First-principles data

Calculations on orthorhombic ruthenium tungsten vanadium oxide (Ru$_{2}$WVO$_{8}$) [Cmmm] with WC yield a density of states within about 0.4 eV of the Fermi level of 0.587 states/eV per atom.
Calculations on orthorhombic zirconium germanide (ZrGe) [Cmcm] with PBEsol yield a density of states within about 0.4 eV of the Fermi level of 0.422 states/eV per atom.